DFT results

wurtzite BeO, oxygen vacancy, in its lowest form at each charge by DFT-r2SCAN (remark: not checked against measurements) -> (0/1+) donor level above the valence band 3.33 eV, pressure coefficient of ε(+1/0) − EV -22 meV/GPa, linear pressure coefficient of E_CBM − ε(+1/0) 71 meV/GPa
clean TiN(100) versus NH2/NH-terminated amorphous Si3N4 (4.3 and 4.3 nm⁻², respectively), initial uptake of tricarbonyl(trimethylenemethane)ruthenium after the inhibitor CF3COOH (100 Pa; a full layer wherever it stays), precursor at 10 Pa by transition-state theory on rev-vdW-DF2//r2SCAN+rVV10 (no better than guessing on published processes) (remark: this method missed its lab check on sticking probabilities; first steps on ideal surfaces, not a film's selectivity; one patch of a glass that a learned potential made; the slab has a lower form; this approach missed its lab check on selectivity; uptake on Si3N4 is rough; uptake on TiN(100) may be too low) -> log₁₀ of the uptake selectivity ratio, TiN(100) over Si3N4, at 150 °C -56.0, log₁₀ of the uptake selectivity ratio, TiN(100) over Si3N4, at 250 °C -45.7, log₁₀ of the uptake selectivity ratio, TiN(100) over Si3N4, at 350 °C -38.7
amorphous InGaZnO4 quenched at 3 K/ps, In atom (bonded to 6 O; 2.83 Å from the defect) at interstitial H (charge -1; as H on metal; nearest metals Zn at 1.6 Å, Zn at 1.9 Å, In at 2.5 Å, Zn at 2.7 Å and In at 2.8 Å) by LAK on r2SCAN geometries (remark: such values missed their lab check, which had only other elements; a learned potential made the glass; usually not the lowest form at this charge; includes a lasting rearrangement of the glass) -> quadrupole coupling constant C_Q of ¹¹⁵In 256 MHz
cubic C (space group Fd-3m), substitutional cobalt impurity by DD-RSH-CAM (remark: less sure for a partly filled d or f shell; this method missed its lab check) -> (0/1+) donor level above the valence band 1.82 eV, (0/1+) donor level below the conduction band 3.73 eV, (1-/0) acceptor level above the valence band 3.06 eV, (1-/0) acceptor level below the conduction band 2.49 eV, (2-/1-) double acceptor level above the valence band 4.28 eV, (2-/1-) double acceptor level below the conduction band 1.28 eV
H-covered Ge(001)-2×1, with its top layer of Si, reaction H* + H* → H2(g) (recombinative desorption; both atoms leave one Si atom) with both atoms from the first of two neighbouring top atoms that aren't dimerised (SiH-H and SiH-H), 2.56 nm² cell by ωB97M-V//r2SCAN+rVV10 with a CCSD(T) cluster correction (remark: r2SCAN+rVV10 missed its lab check on barriers; the saddle covers only part of the step) -> E_act 2.17 eV, reverse reaction barrier relative to the adsorbed product state 0.31 eV
amorphous Al2O3 with 7.2 OH/nm², reaction [C5H9O2]* + MoO2Cl2 → Cl* + [C5H9O2]MoO2Cl at a full inhibitor layer of pivalic acid (bound by tBuCOOH + OH* → C5H9O2* + H2O; 3.6 per nm²), less one molecule per cell,, 1.11 nm² cell by rev-vdW-DF2//r2SCAN+rVV10 (remark: not checked against measurements; from a constrained structure, not a true saddle; one patch of a glass that a learned potential made; the products lie above the transition state; the slab has a lower form) -> saddle-point energy relative to the isolated reactants 1.08 eV
organosilica glass (SiCOH) with Si:CH3 = 3:1 (model composition Si30C10O55H30), reaction Si-CH3 + H2 → Si-H + CH4 of one molecule with one Si-CH3 bond, at one 1.83 Å bond picked as typical, with the attacked Si bonded to 3 O and 1 C, and the leaving C to 3 H and 1 Si at angles of 109°, 111° and 113° to the bond, at the transition state by r2SCAN+rVV10 (remark: the glass is a bond-switching model; other bonds change too) -> imaginary-mode wavenumber with the rest of the host held rigid 1129 cm^-1, internuclear distance r between the attacked silicon and the leaving carbon 2.09 Å, distance between the attacked Si and the attacking H of the molecule 1.67 Å, H(attacking)–H(transferred) distance 1.19 Å, distance between the leaving C and the transferred H 1.31 Å
cation-deficient wurtzite AlN with 2.08% of cation sites vacant to compensate Si on 6.25% of cation sites, (0001) film at +3% biaxial strain, one quasi-random Al44Si3N48 cell by DFT-r2SCAN (remark: the same calculation in r2SCAN+rVV10 missed its lab check) -> ε∞,⊥ 4.28, extraordinary component of the high-frequency dielectric tensor, E ∥ c 4.40